Computed values

crystal & space group & case & method & average volume per atom [Å³ per atom] \\
\hline
orthorhombic ordered Rb0.5K0.5C & #59 & - & PBEsol & 25.0 \\
tetragonal TiNb2Mn3 & #123 & +3.6% [001] uniaxial strain & PET-OMat-S (machine-learned potential) & 14.3 \\